First-principles data

CuO8Pb2Pu (C2/m, no. 12) / r2SCAN+U / zz component of the Pb electric-field-gradient tensor in its principal axis system -19.0 ×10²¹ V/m² / ηQ(Pb) 0.93 / zz component of the Cu electric-field-gradient tensor in its principal axis system -11.6 ×10²¹ V/m² / ηQ(Cu) 0.33 / magnitude of e²qQ/h at the Cu site 62.0 MHz / highest nuclear quadrupole resonance frequency of copper 31.6 MHz
Br6MoRbTl2 (P2_1/c, no. 14) / r2SCAN+U+rVV10 / zz component of the Rb electric-field-gradient tensor in its principal axis system 3.10 ×10²¹ V/m² / ηQ(Rb) 0.57 / magnitude of e²qQ/h at the Rb site 10.0 MHz / highest nuclear quadrupole resonance frequency of rubidium 5.27 MHz / zz component of the Tl electric-field-gradient tensor in its principal axis system 4.96 ×10²¹ V/m² / ηQ(Tl) 0.41
Al5HfMn2 (I4/mmm, no. 139) / r2SCAN / zz component of the Hf electric-field-gradient tensor in its principal axis system -1.29 ×10²¹ V/m² / ηQ(Hf) 0.00 / magnitude of e²qQ/h at the Hf site 105 MHz / highest nuclear quadrupole resonance frequency of hafnium 22.5 MHz / zz component of the Mn electric-field-gradient tensor in its principal axis system 3.14 ×10²¹ V/m² / ηQ(Mn) 0.00
B7Mg3O13S (I-4c2, no. 120) / r2SCAN / zz component of the S electric-field-gradient tensor in its principal axis system 29.4 ×10²¹ V/m² / ηQ(S) 0.12 / magnitude of e²qQ/h at the S site 49.4 MHz / highest nuclear quadrupole resonance frequency of sulfur 24.7 MHz
AlBi2CoO6 (R3, no. 146) / r2SCAN+U / zz component of the Al electric-field-gradient tensor in its principal axis system 0.40 ×10²¹ V/m² / ηQ(Al) 0.00 / magnitude of e²qQ/h at the Al site 1.43 MHz / highest nuclear quadrupole resonance frequency of aluminum 0.430 MHz / zz component of the Co electric-field-gradient tensor in its principal axis system -0.23 ×10²¹ V/m² / ηQ(Co) 0.00
Cs2SrMgSb2 (Ibam) / r2SCAN+rVV10 / zz component of the Cs electric-field-gradient tensor in its principal axis system -5.13 ×10²¹ V/m² / ηQ(Cs) 0.70 / magnitude of e²qQ/h at the Cs site 0.426 MHz / highest nuclear quadrupole resonance frequency of cesium 0.086 MHz / zz component of the Sr electric-field-gradient tensor in its principal axis system 5.65 ×10²¹ V/m² / ηQ(Sr) 0.49
La4GeSeS2 (P2/m) / r2SCAN+rVV10 / zz component of the Ge electric-field-gradient tensor in its principal axis system 0.54 ×10²¹ V/m² / ηQ(Ge) 0.90 / magnitude of e²qQ/h at the Ge site 2.55 MHz / highest nuclear quadrupole resonance frequency of germanium 0.395 MHz / zz component of the Se electric-field-gradient tensor in its principal axis system -2.36 ×10²¹ V/m² / ηQ(Se) 0.57
Br8CdGe3 (R-3m, no. 166) / r2SCAN+rVV10 / zz component of the Cd electric-field-gradient tensor in its principal axis system 0.46 ×10²¹ V/m² / ηQ(Cd) 0.00 / zz component of the Ge electric-field-gradient tensor in its principal axis system 0.67 ×10²¹ V/m² / ηQ(Ge) 0.12 / magnitude of e²qQ/h at the Ge site 3.16 MHz / highest nuclear quadrupole resonance frequency of germanium 0.526 MHz
Fe2Pd9V (P4/mmm, no. 123) / r2SCAN / zz component of the V electric-field-gradient tensor in its principal axis system -1.77 ×10²¹ V/m² / ηQ(V) 0.00 / magnitude of e²qQ/h at the V site 2.23 MHz / highest nuclear quadrupole resonance frequency of vanadium 0.477 MHz / zz component of the Fe electric-field-gradient tensor in its principal axis system 0.49 ×10²¹ V/m² / ηQ(Fe) 0.00
Br2V (R-3m, no. 166) / r2SCAN+U+rVV10 / zz component of the V electric-field-gradient tensor in its principal axis system -0.123 ×10²¹ V/m² / ηQ(V) 0.25 / magnitude of e²qQ/h at the V site 0.155 MHz / highest nuclear quadrupole resonance frequency of vanadium 0.033 MHz / zz component of the Br electric-field-gradient tensor in its principal axis system -2.80 ×10²¹ V/m² / ηQ(Br) 0.33
CeIrSi2Tc (I-4m2, no. 119) / r2SCAN / zz component of the Tc electric-field-gradient tensor in its principal axis system 5.46 ×10²¹ V/m² / ηQ(Tc) 0.00 / magnitude of e²qQ/h at the Tc site 17.0 MHz / highest nuclear quadrupole resonance frequency of technetium 2.84 MHz / zz component of the Si electric-field-gradient tensor in its principal axis system 2.29 ×10²¹ V/m² / ηQ(Si) 0.88
CaMo6S8 (R-3) / r2SCAN / zz component of the Ca electric-field-gradient tensor in its principal axis system -4.17 ×10²¹ V/m² / ηQ(Ca) 0.00 / magnitude of e²qQ/h at the Ca site 4.11 MHz / highest nuclear quadrupole resonance frequency of calcium 0.882 MHz / zz component of the Mo electric-field-gradient tensor in its principal axis system -2.92 ×10²¹ V/m² / ηQ(Mo) 0.96
Gd2(CN2)3 (R-3c) / r2SCAN / zz component of the N electric-field-gradient tensor in its principal axis system 1.42 ×10²¹ V/m² / ηQ(N) 0.42 / magnitude of e²qQ/h at the N site 0.704 MHz / highest nuclear quadrupole resonance frequency of nitrogen 0.601 MHz
Sc4CuC2Sb (P-6m2) / r2SCAN / zz component of the Sb electric-field-gradient tensor in its principal axis system -36.0 ×10²¹ V/m² / ηQ(Sb) 0.00 / magnitude of e²qQ/h at the Sb site 473 MHz / highest nuclear quadrupole resonance frequency of antimony 142 MHz
Ga5Mo (R-3c, no. 167) / r2SCAN / zz component of the Mo electric-field-gradient tensor in its principal axis system -4.42 ×10²¹ V/m² / ηQ(Mo) 0.00 / magnitude of e²qQ/h at the Mo site 2.35 MHz / highest nuclear quadrupole resonance frequency of molybdenum 0.705 MHz
Fr2O7Pu2 (C2/m, no. 12) / r2SCAN+U / zz component of the Fr electric-field-gradient tensor in its principal axis system 6.48 ×10²¹ V/m² / ηQ(Fr) 0.68
Ag2Cr2GeS6 (C2/m) / r2SCAN / zz component of the Ag electric-field-gradient tensor in its principal axis system -20.6 ×10²¹ V/m² / ηQ(Ag) 0.04 / zz component of the Cr electric-field-gradient tensor in its principal axis system 1.40 ×10²¹ V/m² / ηQ(Cr) 0.28 / magnitude of e²qQ/h at the Cr site 5.09 MHz / highest nuclear quadrupole resonance frequency of chromium 2.58 MHz
C2SSc4Zn (P-6m2, no. 187) / r2SCAN / zz component of the S electric-field-gradient tensor in its principal axis system 2.46 ×10²¹ V/m² / ηQ(S) 0.00 / magnitude of e²qQ/h at the S site 4.12 MHz / highest nuclear quadrupole resonance frequency of sulfur 2.06 MHz
BaSiZn (P-6m2, no. 187) / r2SCAN / zz component of the Ba electric-field-gradient tensor in its principal axis system -9.72 ×10²¹ V/m² / ηQ(Ba) 0.00 / magnitude of e²qQ/h at the Ba site 55.5 MHz / highest nuclear quadrupole resonance frequency of barium 27.7 MHz / zz component of the Zn electric-field-gradient tensor in its principal axis system 11.9 ×10²¹ V/m² / ηQ(Zn) 0.00
CsLaO12P4 (P2_1, no. 4) / r2SCAN / zz component of the Cs electric-field-gradient tensor in its principal axis system -4.98 ×10²¹ V/m² / ηQ(Cs) 0.97 / magnitude of e²qQ/h at the Cs site 0.413 MHz / highest nuclear quadrupole resonance frequency of cesium 0.080 MHz / zz component of the La electric-field-gradient tensor in its principal axis system -9.14 ×10²¹ V/m² / ηQ(La) 0.85
CsLiTlBr3 (P21/m) / r2SCAN+rVV10 / zz component of the Cs electric-field-gradient tensor in its principal axis system -3.96 ×10²¹ V/m² / ηQ(Cs) 0.13 / magnitude of e²qQ/h at the Cs site 0.329 MHz / highest nuclear quadrupole resonance frequency of cesium 0.070 MHz / zz component of the Li electric-field-gradient tensor in its principal axis system 0.058 ×10²¹ V/m² / ηQ(Li) 0.96
Br2Cl4K2W (I4/m, no. 87) / r2SCAN+U+rVV10 / zz component of the Br electric-field-gradient tensor in its principal axis system 25.3 ×10²¹ V/m² / ηQ(Br) 0.00 / magnitude of e²qQ/h at the Br site 189 MHz / highest nuclear quadrupole resonance frequency of bromine 94.5 MHz / zz component of the Cl electric-field-gradient tensor in its principal axis system 11.3 ×10²¹ V/m² / ηQ(Cl) 0.34
MnNaSb (P4/nmm, no. 129) / r2SCAN / zz component of the Na electric-field-gradient tensor in its principal axis system -0.13 ×10²¹ V/m² / ηQ(Na) 0.00 / magnitude of e²qQ/h at the Na site 0.328 MHz / highest nuclear quadrupole resonance frequency of sodium 0.164 MHz / zz component of the Mn electric-field-gradient tensor in its principal axis system 1.00 ×10²¹ V/m² / ηQ(Mn) 0.00
InRh4S8 (F-43m, no. 216) / r2SCAN / zz component of the In electric-field-gradient tensor in its principal axis system 0.00 ×10²¹ V/m² / zz component of the Rh electric-field-gradient tensor in its principal axis system -3.61 ×10²¹ V/m² / ηQ(Rh) 0.00